Simulation summary

| formula | symmetry | functional | result |
|---|---|---|---|
| Cs2CuMnI6 | I4/mmm | r2SCAN+U+rVV10 | unsigned on-site spin magnetic moment (Cu, w/ SOC) 0.27 μB; unsigned on-site spin magnetic moment (Mn, w/ SOC) 4.45 μB; total spin magnetization with SOC 4.05 μB per formula unit |
| Rb3Li2AuF9 | P-3m1 | r2SCAN | unsigned on-site spin magnetic moment (Au, w/ SOC) 0.40 μB |